DFT results

- Cu2O(111) (clean surface), O atom (bonded to H and C, and to Cu of the surface; donating an H bond to O) of intact adsorbed EtOH, 0.81 nm⁻² coverage: PBEsol ΔSCF on r2SCAN+rVV10 geometries (remark: not checked against measurements; another termination may be more stable; the surface is metastable, as it has a lower form; includes a rearrangement of the slab) core-level O 1s binding-energy shift (relative to O bonded to H and C in gaseous EtOH) -0.09 eV